clean Rh(111) single-crystal surface, ordered monolayer of the phosphonic acid C6H7O3P (R-PO(OH)2 → RPO3* + H2, R = phenyl), 4.02 × 10¹⁴ molecules/cm², 2 per cell by BEEF-vdW on rev-vdW-DF2 geometries (remark: not checked against measurements) -> ΔE_rxn per molecule (vs uncoated surface + gas, negative if favourable) -0.68 eV, substrate work function before coating 5.36 eV
initially bare Ru(0001), then modified (added O: 4.0 per nm²), recoil ejection of Ru from the surface, kick along the outward normal to the Ru atom, which has 9 Ru-Ru and 1 Ru-O bonds to the surface and lies 1.13 Å below the highest atom, 0.76 nm² cell at 0 K, one trajectory after a recoil of 9.804 eV by r2SCAN molecular dynamics -> normal kinetic energy of the Ru atom at 127.15 fs 1.25 eV, normal kinetic energy of the Ru atom at 163.15 fs 0.89 eV
clean Ta(110) single-crystal surface, ordered monolayer of the carboxylic acid C3H6O2 (R-COOH → RCOO* + ½ H2, R = ethyl), 5.21 × 10¹⁴ molecules/cm², 2 per cell by optB88-vdW on rev-vdW-DF2 geometries (remark: not checked against measurements; noisy by about 0.05 eV) -> substrate work function before coating 4.99 eV
molybdenum carbide MoC (space group No. 187), rhodium impurity atoms dissolved, element-rich limits at μi = μi(pure element) or where a vacancy formation energy reaches zero, other compounds neglected by RPBE on r2SCAN geometries (remark: the same calculation in r2SCAN missed its lab check; this route is in doubt) -> activation energy for C-vacancy-mediated diffusion at equilibrium under Mo-rich conditions, referenced to the most stable site 7.28 eV, Q (V_C mechanism, equilibrium, C-rich, from the most stable site) 8.38 eV
pristine monoclinic HfO2(-111), Cl atom (in Cl3Ge; bonded to Ge, and to Hf of the surface; one of 2 alike) of reacted GeCl4 (split into Cl3Ge (on Hf and O) and Cl (on Hf)), θ = 0.76 nm⁻² by HSE06 ΔSCF on r2SCAN+rVV10 geometries (remark: its lab check passed, but had no case like this; other products may be lower) -> Cl 2p3/2 BE (vs. E_vac of the adsorbate-free surface, one-point calibration to experiment) 205.60 eV
uncovered (111) face of iridium, band of the antisymmetric Mo-O stretch of O bonded to Ir and Mo (one mode per cell) at the reacting site before the step MoO2Cl* → MoO2* + Cl* (earlier: MoO2Cl2 dissociates at its bond to Cl), computational cell 1.0 nm² in area by rev-vdW-DF2 -> average length of the stretching bonds 1.780 Å
hydroxylated α-cristobalite SiO2(101) (single silanols, 4.9 OH/nm²), band of the antisymmetric deformation of CH3 bonded to In (4 modes per cell) at the reacting site after the step Hf-O-H* + InMe3 → Hf-O-InMe2* + CH4 (earlier: HfCl4 binds at O-H and loses Cl as HCl, then H2O replaces the grafted group's Cl with OH, releasing HCl (three times)), computational cell 1.6 nm² in area by r2SCAN+rVV10 (remark: such values missed their lab check in r2SCAN+rVV10; the product may have lower forms) -> intensity-weighted band center in the harmonic approximation 1446 cm⁻¹, harmonic wavenumber ν̃ of the deuterated analogue (D instead of H) 1047 cm⁻¹
hydroxylated wurtzite ZnO(0001), with 5.6 bridging OH per nm², C atom (in C2H5O; bonded to 3 H and C) of the adsorbed product of the step OH* + EtOH → OEt* + H2O, coverage 0.92 per nm² by HSE06 ΔSCF on r2SCAN+rVV10 geometries (remark: the slab has an unscreened polarization field; the slab's own field lowers the top's lines by roughly 0.2 eV against the substrate's; the product may have lower forms) -> C 1s BE (vs. E_vac of the adsorbate-free surface, one-point calibration to experiment) 288.93 eV